We ran r2SCAN+rVV10 with PBEsol's Born charges and ε∞ on a SrTiO3/SrHfO3 superlattice (perovskite structure, (111) orientation) (2 and 2 cation planes in turn, stress-free, space group Pc, pseudocubic axes a ≤ b ≤ c, single domain at 0 K and fixed strain) (remark: this method missed its lab check; omits the quantum motion that keeps real SrTiO3 non-polar) and found that its out-of-plane dielectric constant between fields of ±1 MV/cm is 59.2, its polarization induced by 1 MV/cm (normal to the layers, in the stiffer sense) is 5.12 μC/cm², its energy density stored at 1 MV/cm (normal to the layers, in the stiffer sense) is 2.55 J/cm³, its polarization induced by 1 MV/cm (normal to the layers, in the softer sense) is 5.18 μC/cm² and its energy density stored at 1 MV/cm (normal to the layers, in the softer sense) is 2.59 J/cm³. We ran HSE06-D3//r2SCAN+rVV10 on AlMe2Cl adsorbed on bare rutile SnO2(110) (coverage 0.78 per nm², intact) (remark: not checked against measurements; depends on the slab's thickness; at best metastable, as a reacted form is lower in r2SCAN+rVV10) and found that its adsorption energy relative to half a free dimethylaluminium chloride molecule, [AlMe2Cl]2 is -2.35 eV. We ran HSE06 (partly with r2SCAN force constants) + T-matrix and Boltzmann transport on P replacing Si (PSi) in β-trisilicon tetranitride (net charge +1 per defect, number density 1 x 10^20/cm^3, scattering by free charge carriers excluded) (remark: the same calculation in r2SCAN missed its lab check on dopants that give free carriers; this method makes the pure crystal's conductivity far too high) and found that its average phonon-defect scattering rate at 2 THz due to the mass difference only is 0.0014 ns⁻¹, its average phonon-defect scattering rate at 3 THz due to the mass difference only is 0.0095 ns⁻¹, its average phonon-defect scattering rate at 4 THz due to the mass difference only is 0.024 ns⁻¹, its average phonon-defect scattering rate at 6 THz due to the mass difference only is 0.18 ns⁻¹, its average phonon-defect scattering rate at 8 THz due to the mass difference only is 0.63 ns⁻¹ and its average phonon-defect scattering rate at 12 THz due to the mass difference only is 0.77 ns⁻¹. We ran r2SCAN ΔSCF on r2SCAN+rVV10 geometries on a C atom (bonded to 3 H and C; C-C 1.53 Å) of intact adsorbed AlEt3 on amorphous Al2O3 with 7.2 F per nm² (coverage 0.90 per nm²) (remark: not checked against measurements; one small patch, and a learned potential made the glass; the surface is metastable, as it has a lower form; partly dissociated, with a bond stretched by over 18%; a bond of the surface opens) and found that its carbon 1s core-electron binding energy shift (ΔCEBE) relative to the C site bonded to 3 H and one C in gaseous Al(C2H5)3 is 0.62 eV, its initial-state part of the C 1s shift (relative to C bonded to 3 H and C in gaseous AlEt3) is 1.33 eV and its final-state (screening) part of the C 1s shift (relative to C bonded to 3 H and C in gaseous AlEt3) is -0.71 eV.